[ωB97M-V/SMD//B3LYP-D4] INT1 of the H3O⁺-assisted cleavage of the Si-N bond by HF in the Si₃N₄ cluster model Si(OH)3-NHSi(NH2)3 in water, 3 further explicit waters, etchant at 1 mol/L, its parts already together, associative path; at this point: adduct: Si-N Wiberg bond order (bond to the leaving group) = 0.67, intrinsic atomic orbital charge on the central Si = 1.88 e, intrinsic atomic orbital charge on the leaving N = -1.18 e, Si-F Wiberg bond order (new bond) = 0.47
[HSE06] O interstitial in amorphous In-Ga-Zn-O (In:Ga:Zn = 1:3:2), mean over 3 sites with 1 In + 1 Ga + 1 Zn around the defect's anion, Fermi level at the conduction band minimum, against ½O2 (remark: a learned potential made the glass; not checked against measurements, and a related check on crystals missed): formation energy (charge -2) = -1.77 eV
[rev-vdW-DF2 + harmonic transition-state theory] near-surface C migration away from the bulk at stepped Ru(10-15), 1.0 C atoms/nm², from its most stable site 2.15 to 4.3 Å deep to that up to 2.15 Å deep (remark: this method missed its lab check): log10 of the rate constant in s⁻¹ (200 °C) = -3.9, log10 of the rate constant in s⁻¹ (300 °C) = -1.0, log10 of the rate constant in s⁻¹ (400 °C) = 1.1
[HSE06 ΔSCF on r²SCAN+rVV10 geometries] La2O3(0001) (hexagonal phase, clean surface), surface O atom (bonded to 3 La, and to Si of the adsorbate; 0.5 Å above the adsorbate-free surface's top heavy atom) beside reacted Si2H6 (split into SiH3 (on O) and SiH3 (on La)), coverage 0.83 per nm² (remark: its lab check passed, but had no case like this; other products may be lower; a little less sure, as it converged slowly): core-level O 1s binding energy (from the vacuum level of the adsorbate-free surface, calibrated to one measured line) = 535.45 eV
[rev-vdW-DF2] NH3 adsorbed on Ir(111) precovered with 1.9 hfac per nm², 1.61 nm² cell, hfac: hexafluoroacetylacetonate: net Bader charge on the adsorbate = 0.28 e, work function change on adsorption = -0.39 eV, highest harmonic wavenumber of the adsorbate = 3409 cm-1
[r2SCAN] amorphous In2O3, In atom (bonded to 5 O; to 6 O without the defect; 2.11 Å from the defect) at an O vacancy with one H 2.8 Å away (charge -1; as H on metal; the missing O was bonded to 4 In; the metals nearest to the vacant site are In at 1.8 Å, In at 2.1 Å, In at 2.1 Å, In at 2.6 Å and In at 3.7 Å) (remark: not checked against measurements; a learned potential made the glass; it may ionize in a larger cell; metals trap two of the electrons, and in HSE06 such forms are almost never as stable as charge +1; without the cell's charged background, about 0.2 eV higher per unit of positive charge; with the core hole its sign may differ): initial-state In 1s binding-energy shift (relative to its element's mean in the defect-free film) = 0.64 eV, initial-state In 1s binding-energy shift (relative to the same atom without the defect) = 0.35 eV
[RPBE//rev-vdW-DF2] MoF6* → MoF5* + F* on Mo(110) already carrying 10.7 × 10¹⁴ CO/cm², 1.12 nm² cell (remark: it binds differently on the clean surface; the clean surface's value is doubtful): energy of the transition state less that on the clean surface, both relative to the gas = 3.59 eV
[HSE06] beta-Si3N4, Ir at the Si position, charge -2, spin 1/2, about C1 symmetry, nucleus: N with 2 Si at 1.64 Å and 1 Ir at 2.14 Å, 2.14 Å from the atom with the most spin (remark: the ground state is unsure): isotropic ¹⁴N hyperfine coupling a = 32.5 MHz, axial ¹⁴N hyperfine coupling b (A∥ = a + 2b) = 5.12 MHz, quadrupole coupling eQVzz/h of ¹⁴N = -1.53 MHz, field-gradient asymmetry η = 0.39, net spin on the atom (in its Voronoi cell) = 0.105 electrons, net s spin on the atom (in its PAW sphere) = 0.011 electrons
[PBEsol + Kubo-Greenwood] cubic Al [Fm-3m, #225], nickel atoms randomly occupying aluminum lattice sites, 12.0 per 100 lattice sites, atoms at rest, averaged over directions: residual resistivity = 20.0 μΩ cm, residual resistivity per defect concentration = 1.7 μΩ cm per % of sites
[rev-vdW-DF2] reaction Ni(dmap)2(g) + Si2H6(g) → Ni(s) + 2 SiH3OCH(CH2N(CH3)2)(CH3)(g), dmap: 1-dimethylamino-2-propoxide (remark: this method missed its lab check, putting depositions too far uphill): electronic reaction energy = -2.27 eV, reaction free energy with each gas at 1 bar (200 °C) = -2.43 eV, reaction free energy with each gas at 1 bar (300 °C) = -2.47 eV, reaction free energy with each gas at 1 bar (400 °C) = -2.51 eV
[RPBE//r²SCAN+rVV10] initially bare Ge(100), with buckled dimers (p(2×2)), after adsorbing 7.8 Cl per nm², reaction Cl(g) → Cl(surface), 1.28 nm² cell (remark: r2SCAN+rVV10 missed its lab check on metals; a rebuilt layer, which a real surface needn't reach): mean reaction energy (from zero up to this coverage) = -2.80 eV
[r²SCAN+rVV10] amorphous BN with sp² bonding, reaction B-N + H2S → B-SH + H-N of one molecule with one B-N bond, at one 1.51 Å bond picked as typical, with the attacked B bonded to 3 N, and the leaving N to 3 B at angles of 102° and 125° to the bond (remark: the glass is a bond-switching model; other bonds change too): zero-point correction to the reaction energy (from the free gas and the empty glass) = 0.22 eV
[rev-vdW-DF2] hydrogen-terminated silicon (110) surface with a single hydrogen atom on every outermost silicon atom, ordered monolayer of the alkyne C8H6 (Si-H* + R-C≡CH → Si-CH=CHR*, R = phenyl), 3.19 molecules per nm², 2 per cell (remark: not checked against measurements): reaction energy per molecule (from the uncoated surface and the gas, negative if favourable) = -2.38 eV, reaction energy per area (from the uncoated surface and the gas, negative if favourable) = -7.6 eV/nm²
[optB88-vdW//rev-vdW-DF2] bond scission in CH2CHCH2* yielding CH2CCH2* + H* on Si-terminated NiSi2(111) after adsorption of an additional 2.6 Si atoms nm⁻², 1.15 nm² cell (remark: the same calculation in rev-vdW-DF2 missed its lab check on clean surfaces' barriers; the surface itself rearranges): activation barrier from the adsorbed reactant = 1.63 eV, reverse activation barrier from the separately adsorbed products = 1.62 eV, energy of the transition state less that on the clean surface, both relative to the gas = 0.41 eV
[r²SCAN+rVV10] vacuum-separated HfO2 (211) slab containing 5 cation planes and constructed from the antipolar orthorhombic structure (space group Pbca), indexed on a 10.0 × 5.2 × 5.0 Å cell, with 4 × (O replaced by NH) on each face per 89 Å² cell (remark: not checked against measurements; sensitive to the arrangement of H): magnitude of the difference between its faces' vacuum levels = 0.00 eV, change in ionisation energy from the bare film (from the bulk band edge, mean of both faces) = -0.96 eV
[RPBE] diffusion of the pair of substitutional Ge and a vacancy on Al sites along the Σ3 (111)[1-10] symmetric tilt grain boundary in CsCl-type IrAl (remark: not checked against measurements): migration barrier (along [1-10]) = 1.17 eV, migration barrier (along [11-2]) = 1.17 eV, migration barrier in the easiest direction minus the bulk's = -1.13 eV, migration barrier in the easiest direction minus the bulk's, plus the segregation energy = -0.68 eV